Q: What does r²SCAN give for the point defect N_P (next to 3 Nb and 3 Ta) in MoNbTaP3 (P3m1) (1 in 12)?
A: The substitution energy is 1.11 eV.

Q: What does PET-OMat-S+D3(BJ) (machine-learned potential) give for the point defect Ga_Zn in ZnBF5 (C2/c) (1 in 4)?
A: The substitution energy is 1.25 eV.

Q: What does N12 give for the point defect Bi_Ca in CaBaGe (Pnma) (1 in 8) (remark: doubtful: it includes the strain energy of another functional's geometry)?
A: The substitution energy is 0.15 eV.

Task: estimate the HSE06 result for the point defect Ti_Sn in SnSr2O4 (Cmce) (1 in 4).
Answer: substitution energy -4.97 eV

Task: estimate the PBEsol result for Br substituting for O (4-fold site) in orthorhombic LaTiO3 (Pnma) (1 in 24).
Answer: substitution energy 6.48 eV

Task: estimate the BLYP result for Nb substituting for Zr in YZr2Zn9 (C2/m) (1 in 6) (remark: doubtful: it includes the strain energy of another functional's geometry).
Answer: substitution energy 0.59 eV

Q: What does optB86b-vdW give for the point defect As_Si in GeSiC (I-4m2) (1 in 10) (remark: doubtful: it includes the strain energy of another functional's geometry)?
A: The substitution energy is 0.96 eV.

Q: What does PBEsol give for the point defect Zr_W in monoclinic WZnO4 (1 in 8)?
A: The substitution energy is 1.37 eV.

Q: What does r²SCAN give for the point defect Si_Ti in C15 Cr2Ti (1 in 8)?
A: The substitution energy is 0.17 eV.

Q: What does r²SCAN give for the point defect P_B in PtNbB (Cmcm) (1 in 10)?
A: The substitution energy is 0.86 eV.

Q: What does r²SCAN give for the point defect Ga_As in Sc10Sb3As3 (P-62m) (1 in 6)?
A: The substitution energy is 1.24 eV.

Q: What does PET-OMAD-S (machine-learned potential) give for the point defect Ag_Sn in Nb2TiSnS8 (C2) (1 in 4) (remark: doubtful: it includes the strain energy of another functional's geometry)?
A: The substitution energy is 1.21 eV.

Task: estimate the r²SCAN result for the point defect Be_Li (site 2 of 2) in Föppl-structure LiO (1 in 16).
Answer: substitution energy -1.17 eV

Q: What does r2SCAN+SOC give for the point defect Te_Se (next to 3 Ag, 1 Bi and 2 Sb) in BiAg2SbSe4 (Imma) (1 in 16) (remark: doubtful: it includes the strain energy of another functional's geometry)?
A: The substitution energy is 0.32 eV.

Task: estimate the r²SCAN result for Na substituting for Ca in CaAg2In2 (Fmmm) (1 in 6) (remark: doubtful: it includes the strain energy of another functional's geometry).
Answer: substitution energy 1.17 eV

Task: estimate the LDA result for the point defect As_S (next to 1 In, 2 Mg and 1 Sc) in InScMgS4 (Imma) (1 in 16) (remark: doubtful: it includes the strain energy of another functional's geometry).
Answer: substitution energy 2.92 eV

Task: estimate the HSE06 result for the point defect Co_Ga (6-fold site) in a sheet of Ga2S3 (1 in 16).
Answer: substitution energy 0.55 eV

Q: What does PBEsol give for the point defect Ru_Rh in Al3RhMg2 (R-3m) (1 in 4)?
A: The substitution energy is 0.61 eV.

Q: What does LDA give for the point defect Pt_Cu in L10 CuAu (1 in 16) (remark: doubtful: it includes the strain energy of another functional's geometry)?
A: The substitution energy is 0.25 eV.

Task: estimate the SCAN+rVV10 result for the point defect Te_Sb in BaKSb (F-43m) (1 in 8) (remark: doubtful).
Answer: substitution energy -0.75 eV

Q: What does r²SCAN give for the point defect Pb_Mo in RhMoZr2 (P4/mmm) (1 in 8)?
A: The substitution energy is -0.07 eV.

Task: estimate the PBEsol result for the point defect Pt_Pd (12-fold site) in Pd3SrSi (C2/m) (1 in 18).
Answer: substitution energy -0.24 eV

Task: estimate the optB88-vdW result for the point defect Sb_Se (2-fold site) in PtTeSe4 (C2/m) (1 in 24) (remark: doubtful: it includes the strain energy of another functional's geometry).
Answer: substitution energy -0.06 eV

Task: estimate the PBEsol result for Sn substituting for Pd (4-fold site) in Pd2Si (P31m) (1 in 18).
Answer: substitution energy 3.10 eV